First-principles data

Calculations on C on N's site next to Mg on B's site in h-BN (P63/mmc) (at the measured lattice, charge 0, C1 symmetry) with DFT-HSE06 yield a mean distance from C to 2 B neighbours (for the defect's C) of 1.470 Å.